MgSc2Zn2 (P4/mbm, no. 127) | DFT (PBE) | formation energy -0.29 eV/atom
Br8CrLi5 (Cmmm, no. 65) | DFT (r2SCAN) | formation energy -1.55 eV/atom
BaMn4O8 (I4/m, no. 87) | DFT (r2SCAN) | formation energy -2.23 eV/atom
weberite manganese pyroantimonate | r2SCAN+U | formation energy -1.81 eV/atom
AuF6Fe (Fm-3m, no. 225) | r2SCAN+U | formation energy -1.79 eV/atom
Ba(OH)F·H2O (Pmm2, no. 25) | r2SCAN+rVV10 | formation energy -2.04 eV/atom
MnO5V4 (C2/m, no. 12) | r2SCAN+U | formation energy -2.09 eV/atom
La3SbTe3 (Cc, no. 9) | r2SCAN+rVV10 | formation energy -1.80 eV/atom
3R-ZrCl2 (R3m) | r2SCAN+D3 | formation energy -2.02 eV/atom; vs measured: ZrCl2 (phase not stated): formation enthalpy -502 kJ/mol (298.15 K)
Al3BaPd5 (Cmcm, no. 63) | DFT (r2SCAN) | formation energy -0.75 eV/atom
Al3BC3 (P63/mmc, no. 194) | DFT (PBE) | formation energy -0.09 eV/atom
AuK2Sb (Cmcm, no. 63) | DFT (r2SCAN) | formation energy -0.62 eV/atom
Bi3Cd2Na3 (Cmcm, no. 63) | r2SCAN+rVV10 | formation energy -0.29 eV/atom
IIrTe (P-3m1, no. 164) | r2SCAN+rVV10 | formation energy -0.21 eV/atom
AlSiTe3 (P-31m) | HSEsol | formation energy -0.36 eV/atom
In5IrLu (P4/mmm, no. 123) | DFT (r2SCAN) | formation energy -0.41 eV/atom
FeOs4Ti3 (Im-3m, no. 229) | DFT (r2SCAN) | formation energy -0.54 eV/atom
Fe2Na3S4 (Cm, no. 8) | r2SCAN+rVV10 | formation energy -0.97 eV/atom
BeNTi3 (Cmcm, no. 63) | DFT (r2SCAN) | formation energy -0.95 eV/atom
Y3Mn3In2Ga (P-62m) | DFT (r2SCAN) | formation energy -0.42 eV/atom
MoO2Cl2 (Cmc21) | r2SCAN+rVV10 | formation energy -1.66 eV/atom; vs measured: MoO2Cl2 (phase not stated): formation enthalpy -727 kJ/mol, or -1.51 eV/atom (298 K, hydrolysis calorimetry)
B2 PtAl (Pm-3m) | DFT (r2SCAN) | formation energy -0.98 eV/atom; vs measured: PtAl (P213): formation enthalpy -47.95 kcal/mol (298 K)
CdNaRbTe2 (Cccm, no. 66) | HSEsol | formation energy -0.91 eV/atom
AgAs2K5 (P63/mmc, no. 194) | r2SCAN+rVV10 | formation energy -0.47 eV/atom